Calculated properties

1. ReRh (space group Pmma): DFT-r2SCAN 300 K resistivity of 8-nm-wide square nanowires calculated with the r²SCAN functional 12.5 micro-ohm cm
2. YHf2N2 (space group R-3m): DFT-r2SCAN 300 K resistivity of 8-nm-wide square nanowires calculated with the r²SCAN functional 59.6 micro-ohm cm